Simulation summary

Formula	Space group	Method	4s-projected electron count per As site in the occupied bands	Band center ε_4s − EF of occupied As states [eV]	4p-projected electron count per As site in the occupied bands	Band center ε_4p − EF of occupied As states [eV]
As1 Pd3 Sb2 Sr2	Immm, No. 71	r2SCAN meta-GGA	1.7	-11.15	4.2	-2.95